Computed values

| Formula | Space group | Functional | Remark | Mixing energy relative to Cu$_{4}$BiAs$_{3}$S$_{4}$ and Cu$_{4}$BiP$_{3}$S$_{4}$ in the Pm structure [meV atom⁻¹] |
|---|---|---|---|---|
| As$_{2}$BiCu$_{4}$PS$_{4}$ | Pm | PBE | doubtful: it includes the strain energy of another functional's geometry | 2.127 |